| Compound | Space group | Theory | Remark | net spin moment [μB per atom] |
|---|---|---|---|---|
| UVF6 | Fm-3m | r2SCAN+U | - | 0.62 |
| cubic Fe₂TaGa | Fm3̄m, cubic | r2SCAN | - | 0.00 |
| monoclinic Ca₂FeNbO₆ | P2₁/c, monoclinic | r2SCAN+U | - | 0.00 |
| U2W3Si4 | P21/c | PBE | - | 0.41 |
| tetragonal Rb₃Mn₄F₁₂ | P4/mmm, tetragonal | r2SCAN | the magnetic order is undecided | 0.00 |
| trigonal Cu₂MnTe₂ | P3̄m1, trigonal | r2SCAN+rVV10 | - | 0.00 |
| tetragonal rubidium perchlorate | I4̄, tetragonal | r2SCAN+rVV10 | - | 0.00 |
| tetragonal TiFe₃N | P4/mmm, tetragonal | PBE | - | 1.38 |
| rhombohedral Rb₃CuC₄ | R3̄m, rhombohedral | r2SCAN | - | 0.00 |
| trigonal ZrSbSe₂ | P3̄m1, trigonal | r2SCAN+rVV10 | - | 0.00 |
| monoclinic Tl₂BaSnS₄ | Cc, monoclinic | r2SCAN+rVV10 | - | 0.00 |
| tetragonal RhIn₃ | P4₂/mnm, tetragonal | r2SCAN | - | 0.00 |
| hexagonal CsTiI₃ | P6₃/mmc, hexagonal | r2SCAN+rVV10 | - | 0.00 |
| HfW7Os2 | P4/mmm | r2SCAN | - | 0.00 |
| tetragonal NiRhZnGa | I4̄m2, tetragonal | r2SCAN | - | 0.00 |
| tetragonal NiPd₂Zn | P4/mmm, tetragonal | r2SCAN | - | 0.00 |
| hexagonal cesium aluminate | P6₃mc, hexagonal | PBE | - | 0.00 |
| Cs2NiSe2 | P-1 | r2SCAN+rVV10 | - | 0.00 |
| monoclinic RbK₂ScF₆ | P2₁/c, monoclinic | r2SCAN | - | 0.00 |
| orthorhombic Ba₂Ni₃Sb₄ | Ibam, orthorhombic | r2SCAN+rVV10 | - | 0.00 |
| B6S | R-3m | r2SCAN | - | 0.00 |
| OsInGa2 | P42/mnm | r2SCAN | - | 0.00 |
| rhombohedral KDyO₂ | R3̄m, rhombohedral | HSE06 | 4f moments left out | 0.00 |
| orthorhombic K₂Na₂Zn₂PbGe | Pmmn, orthorhombic | r2SCAN+rVV10 | - | 0.00 |
| rhombohedral IrSiS₃ | R3̄, rhombohedral | r2SCAN+rVV10 | - | 0.00 |
| IrSn | P213 | PBE | - | 0.00 |
| hexagonal W₅MoC₆ | P6̄2m, hexagonal | r2SCAN | - | 0.00 |
| Na5AgAs2 | R-3m | r2SCAN | - | 0.00 |
| CsLuO2 | P63/mmc | r2SCAN+rVV10 | - | 0.00 |
| orthorhombic Ba₂RhCuAs₂ | Pmmn, orthorhombic | r2SCAN | - | 0.05 |
| monoclinic Ca₂Sc₅O₉ | C2/m, monoclinic | PBE | - | 0.00 |
| LuGaBr | P-3m1 | r2SCAN+rVV10 | - | 0.00 |